1. the aqueous equilibrium [RuF(OH)3(H2O)2] ⇌ [RuF(OH)4(H2O)]⁻ + H⁺: PBE0-D3(BJ)/SMD//B3LYP-D4 with 12 explicit outer waters (remark: the same calculation in ωB97M-V/SMD missed its lab check; the method's mean absolute error on like measurements is 2.2 log units; a structure keeps a stray imaginary mode) acid dissociation constant (pKa) at 25 °C 4.5
2. the first transition state in the aqueous cleavage of the Si-N bond of Si(NH2)2(OH)-NHSiH3 (a cluster model of silicon nitride) by HO2⁻ (keeping its O-O bond), 3 further explicit waters, etchant at 1 mol/L, associative path; at this point: Si-O forms: B3LYP-D4/C-PCM distance between the central Si and the leaving N 1.728 angstrom, imag. freq. (abs. value) 131 cm^-1, interatomic distance r(Si-O) for the developing bond 2.489 angstrom, entering group–reaction centre–leaving group angle 85 °
3. amorphous SiO2 with 4.1 OH per nm², reaction O-H* + MoCp2H2 → O-MoH(C5H5)2* + H2 (MoCp2H2 = bis(cyclopentadienyl)dihydridomolybdenum), 1.45 nm² cell: HSE06-D3(BJ)//r2SCAN+rVV10 (remark: not checked against measurements; one patch of a glass that a learned potential made; the reference surface relaxed to a lower form; the slab has a lower form; the surface rearranged as it relaxed) reaction energy to the adsorbed products, relative to the separated reactants -0.89 eV, ΔEr for non-interacting reactants going to non-interacting products -0.81 eV, energy cost of desorbing the volatile by-product 0.08 eV
4. amorphous In-Ga-Zn oxide (In:Ga:Zn = 4:2:3), Zn atom (bonded to 4 O at 1.89 to 2.10 Å), defect-free, quenched sample 3: r2SCAN meta-GGA (remark: such values missed their lab check; a learned potential made the glass) ⁶⁷Zn NMR quadrupolar coupling parameter C_Q -25.4 MHz, electric field gradient asymmetry parameter 0.73
5. amorphous InGaZnO_x (In/Ga/Zn molar ratio 1/3/2), Ga atom (bonded to 4 O; 2.14 Å from the defect) at an O vacancy (charge 0; the missing O was bonded to 3 Ga; nearest metals Ga at 1.4 Å, Ga at 1.7 Å, Ga at 2.1 Å, Ga at 3.5 Å and Ga at 3.5 Å): LAK on r2SCAN geometries (remark: such values missed their lab check; a learned potential made the glass) ⁷¹Ga NMR quadrupolar coupling parameter C_Q -20.3 MHz
6. Ni3Hf [R-3m], relaxed using the r2SCAN functional: DFT (PBEsol) average carrier speed at the Fermi level 4.12 ×10⁵ m/s
7. MoO2NBr_ads + H_ads → MoO2N_ads + HBr_ads on Mo2N(001) (β phase, Mo/N-terminated): r2SCAN+rVV10//rev-vdW-DF2 (remark: this method puts whole depositions too far uphill) reaction energy with each species adsorbed separately 2.04 eV
8. gas-phase ion-pair formation e⁻ + BH(OiPr) → BH⁻ + OiPr⁺ (rearranged) + e⁻: ωB97M-V//ωB97X-D3(BJ) (remark: not checked against measurements) Eth (thermochemical, 0 K) 10.52 eV
9. (010)-oriented NiSi (Pnma axes, b shortest) with 14.2 bromine atoms per square nanometer adsorbed on its previously bare surface, removal of one surface atom as SiBr4(g), 1.13 nm² supercell: r2SCAN+rVV10 (remark: not checked against measurements; a rebuilt layer, which a real surface needn't reach; an upper bound; the starting surface has a lower form) ΔE_rem (minimum over sites found, any ligands supplied by the surface) 0.10 eV
10. gaseous GeO2, name: germanium dioxide: binary-encounter-Bethe (BEB) theory on Hartree-Fock orbitals with an ωB97M-V threshold (remark: not checked against measurements) electron energy at which the ionization cross section peaks 87 eV
11. adsorbate-free Mo (110) facet, F atom (bonded to Hf) of intact adsorbed HfF4, surface concentration Γ = 0.89 nm⁻²: r2SCAN on r2SCAN+rVV10 geometries Q_Bader of F (ground state) -0.70 e, QTAIM charge of F in the presence of the core hole, including the hole's charge 0.02 e, change in adsorbate Bader electron population from the ground state to the core-hole state (overestimates electron transfer) 0.74
12. Ca-doped tetragonal (P42/nmc) ZrO2 with Ca on 3.12% of cation sites and compensating vacancies on 1.56% of O sites, coherent with the (001) plane of the polar phase at -2% biaxial strain, in its own most stable orientation, one SQS supercell (Zr31CaO63): r2SCAN+rVV10 mean Bader net atomic charge on calcium 1.57 e, mean Bader net atomic charge on zirconium 2.69 e, mean Bader net atomic charge on oxygen -1.35 e
13. bare (111) face of copper, reaction HfCp(NMe2)3 → C11H22HfN3* + H* (by C-H scission; HfCp(NMe2)3 = (cyclopentadienyl)tris(dimethylamido)hafnium) at a full inhibitor layer of CF3COOH (bound by CF3COOH → C2O2F3* + ½ H2; 6.1 per nm²), less one molecule per cell,, surface cell area 1.48 nm²: rev-vdW-DF2//r2SCAN+rVV10 (remark: not checked against measurements; an unconfirmed saddle; the adsorbed precursor is ionized, so this holds only at about one per cell; the inhibitors move aside, over an unknown barrier) ΔE‡ (from the adsorbed state) 1.15 eV
14. bare Ru(0001), reaction HfCp2Cl2 → Hf(C5H5)2Cl* + Cl* (HfCp2Cl2 = dichlorobis(cyclopentadienyl)hafnium) at a full inhibitor layer of butanethiol (bound by BuSH → C4H9S* + ½ H2; 5.7 per nm²), less one molecule per cell,, 1.57 nm² cell, gas at 10 Pa: transition-state theory on r2SCAN+rVV10 (remark: not checked against measurements; its electronic state is in doubt; with estimated vibrations) log₁₀ of the Arrhenius prefactor for the surface reaction starting from the adsorbed state, in s⁻¹, at 250 °C 11.6, lg(k/s⁻¹) for the reaction starting from the adsorbed state, 250 °C -9.8
15. cuprite cuprous oxide, H interstitial paired with the H interstitial (H_i–H_i), charge 0, atom: Cu with 1 H at 1.56 Å, 1 O at 1.86 Å and 1 Cu at 2.44 Å, 1.6 Å from the defect: PBEsol ΔSCF on r2SCAN geometries (remark: such values missed their lab check, which had only other elements) Cu 2p core-level shift (CLS) referenced to the ideal bulk crystal 0.52 eV
16. short-circuited SrRuO3/BaTiO3/SrRuO3 (001) capacitor with a tetragonal P4mm film and RuO2-terminated electrodes, 17 cation planes thick, ending in BaO, cubic perovskite SrRuO3 strained to fit the film, abrupt single-domain model, with Pb in place of all the outermost cations at its top interface, polarized away from the top interface: PBEsol on r2SCAN+rVV10 geometries (remark: not checked against measurements; a band edge is near the Fermi level in r2SCAN+rVV10, so carriers may spill into the film) out-of-plane electric field Ez inside the film (negative if antiparallel to P) -1.9 MV/cm
17. gas-phase reaction Y(OEt)3 + NH3 → Y(NH2)(OEt)2 + EtOH: CCSD(T)//PBE0-D3(BJ) (remark: not checked against measurements; the saddle lies below the separated products; the reactants first form a complex; the barrier from the reactants' complex may be much higher) Δ‡H (one step, 298 K, from separated reactants) -30.1 kJ mol⁻¹
18. amorphous Ga2O3, Ga atom (bonded to 5 O; 3.67 Å from the defect) at an O vacancy (charge 0; the missing O was bonded to 3 Ga; nearest metals Ga at 1.6 Å, Ga at 1.6 Å, Ga at 1.9 Å, Ga at 3.4 Å and Ga at 3.5 Å): HSE06 on r2SCAN geometries (remark: such values missed their lab check; a learned potential made the glass) ⁷¹Ga NMR quadrupolar coupling parameter C_Q -15.7 MHz
19. cubic indium oxide, vacant In site (Va_In), charge 0, spin 1/2, on the In site with 6 O at a mean 2.19 Å, about C2 symmetry, nucleus: O with 4 In at 2.16 to 2.23 Å, 2.78 Å from the atom with the most spin, mean of 2 alike: r2SCAN on HSE06 geometries nuclear quadrupole coupling constant of ¹⁷O -1.16 MHz, local spin population from Voronoi analysis 0.021 electrons
20. β-Si3N4(0001) surface terminated with 6.0 NH2 and 6.0 NH per nm², loss peak (mostly the N-H stretch of weakly hydrogen-bonded NH bonded to two Si) in the infrared difference spectrum (after less before, reacting groups only, field normal to the surface, 20 cm-1 line width) of the step N-H* + Si(nPr)Cl3 → N-Si(nPr)Cl2* + HCl, 1.5 nm² surface cell: r2SCAN+rVV10 (remark: such values missed their lab check in r2SCAN+rVV10; the product may have lower forms) harmonic frequency 3395 cm^-1
21. sinoite (disilicon dinitride oxide), Ti-for-Si substitution (Ti_Si), charge -2, spin 1, about C1 symmetry, nucleus: O with 1 Si at 1.57 Å and 1 Ti at 1.91 Å, 1.91 Å from the atom with the most spin: r2SCAN on HSE06 geometries (remark: this charge is never the stable one; the ground state is unsure) nuclear quadrupole coupling constant of ¹⁷O -2.30 MHz, local spin population from Voronoi analysis 0.037 electrons
22. monoclinic hafnium oxide [P21/c], Si-for-Hf substitution (Si_Hf), charge +1, spin 1/2, about C1 symmetry, nucleus: Si with 5 O at 1.71 to 1.88 Å, part of the defect, 2.76 Å from the atom with the most spin: DD-PBE0 on HSE06 geometries local spin population from Voronoi analysis -0.007 electrons
23. aluminum nitride (AlN), vacant N site paired with a C-for-N substitution (Va_N–C_N), charge-state-specific ground-state geometry: HSE06 hybrid DFT (remark: not checked against measurements) E(+/0) - E_VBM 1.45 eV, pressure coefficient of ε(+1/0) − EV -21 meV/GPa, shift per unit pressure of the (+1/0) trap depth measured from the conduction band edge, EC − ET 65 meV/GPa
24. Σ5 (310)[001] symmetric tilt grain boundary in rock-salt MgO: r2SCAN meta-GGA (remark: from thin grains and few k-points, so it can be tenths of an eV off) calculated bandgap 4.13 eV